First-principles data

GAM gives Mg4Ag5AuInHg in P2/m a formation energy from the elements of -0.08 eV/atom.

PET-OMat-S (machine-learned potential) predicts that an isolated sheet of MoVS3Se in Pm (1-layer-thick film) (remark: doubtful: it includes the strain energy of another functional's geometry) has a formation energy from the elements of -0.84 eV/atom.

optB88-vdW gives ordered Cd0.2Zn0.8Se0.4Te0.6 in Cm (remark: doubtful: it includes the strain energy of another functional's geometry) a formation energy from the elements of -0.54 eV/atom.

OFR2 gives PtZn7 in Fm-3m a formation energy from the elements of -0.15 eV/atom.

GGA-PBEsol gives SrRhGa in P4/nmm a formation energy from the elements of -0.62 eV/atom.

As measured, ZnSiAs2 (I-42d) has a formation enthalpy of -92.9 kJ/mol. BEEF-vdW predicts that chalcopyrite zinc silicon arsenide has a formation energy from the elements of -0.18 eV/atom.

HSE06 predicts that AlB6N4P3 in R3m (remark: doubtful: it includes the strain energy of another functional's geometry) has a formation energy from the elements of -0.50 eV/atom.

LAK predicts that MnFePd4Al8 in P2/m (remark: doubtful: it includes the strain energy of another functional's geometry) has a formation energy from the elements of -0.49 eV/atom.

HSE06 gives NbMo in P4/nmm (remark: doubtful: it includes the strain energy of another functional's geometry) a formation energy from the elements of -0.09 eV/atom.

HSE06 gives Cr2Co in I4/mmm (remark: doubtful: it includes the strain energy of another functional's geometry) a formation energy from the elements of 1.11 eV/atom.

r²SCAN gives CoRhNi4Si6 in I4/mmm a formation energy from the elements of -0.28 eV/atom.

SOGGA predicts that Mg5PdCu4 in P4/mmm (remark: doubtful: it includes the strain energy of another functional's geometry) has a formation energy from the elements of -0.16 eV/atom.

PET-MAD-S 1.6 (machine-learned potential) gives W2PtPd3 in Pmm2 a formation energy from the elements of -0.12 eV/atom.

GGA-PBEsol gives Lu3Ni2PdPb3 in P-62m a formation energy from the elements of -0.49 eV/atom.

LDA gives La3Ni4Ga2 in C2/m (remark: doubtful: it includes the strain energy of another functional's geometry) a formation energy from the elements of -0.44 eV/atom.

MACE-MPA-0 (machine-learned potential) predicts that CoRuPt2Ni6Al6 in Imm2 has a formation energy from the elements of -0.54 eV/atom.

r2SCAN+D3(BJ) gives an isolated sheet of ordered Hf0.5Ti0.5Te2 in P2/m (1-layer-thick film) a formation energy from the elements of -0.79 eV/atom.

rVV10 gives an isolated sheet of Bi5SbSe2Te7 in Cm (1-layer-thick film) a formation energy from the elements of -0.16 eV/atom.

GGA-PBEsol gives Cu2AgNi3O6 in C2/m (remark: doubtful: it relaxed to a cell whose proportions differ from the given one's by over 8%) a formation energy from the elements of -0.72 eV/atom.

r2SCAN+rVV10 gives Sn3Pt2S10 in C2/m a formation energy from the elements of -0.58 eV/atom.

GGA-PBEsol gives ordered Hf1.5Ti1.5Al0.25In0.75 in Fmm2 a formation energy from the elements of -0.15 eV/atom.

vdW-DF2 predicts that Na5HCl2F2 in C2/m (remark: doubtful: it includes the strain energy of another functional's geometry) has a formation energy from the elements of -2.12 eV/atom.

N12 predicts that Si3GeS4Se4 in P1 (remark: doubtful: it includes the strain energy of another functional's geometry) has a formation energy from the elements of -0.50 eV/atom.

GGA-PBEsol gives BaSrZrS2Te2 in Cmcm a formation energy from the elements of -1.71 eV/atom.

r2SCAN+SOC predicts that BaCa3Pd in I4mm (remark: doubtful: it includes the strain energy of another functional's geometry) has a formation energy from the elements of -0.30 eV/atom.

r²SCAN gives CuSbSe in P213 a formation energy from the elements of -0.08 eV/atom.

MACE-MPA-0 (machine-learned potential) predicts that Cs3KAg2As2 in Pm has a formation energy from the elements of -0.36 eV/atom.

AM05 predicts that CoNi2Cu3Al6 in Cmmm (remark: doubtful: it includes the strain energy of another functional's geometry) has a formation energy from the elements of -0.46 eV/atom.

GGA-PBEsol predicts that Rb3Cd2Cl7 in I4/mmm has a formation energy from the elements of -1.60 eV/atom.

MACE-MPA-0+D3(BJ) (machine-learned potential) gives an isolated sheet of Cu2HfSe3 in P21/m (1-layer-thick film) a formation energy from the elements of -0.56 eV/atom.

PET-OMat-S (machine-learned potential) predicts that Hf2PdSi2 in C2/m has a formation energy from the elements of -0.86 eV/atom.

revTPSS gives AgCd2BSe4 in I-4 (remark: doubtful: it includes the strain energy of another functional's geometry) a formation energy from the elements of -0.24 eV/atom.